Calculated properties

r2SCAN meta-GGA gives substitutional Mg on the Ru site in amorphous Ru72B28 (mean over sites) (remark: not checked against measurements; a learned potential made the glass; only 1 site gave a value; sites were chosen for an easy hop of the host's atom) a barrier to hop into a neighbouring Ru vacancy of 0.34 eV.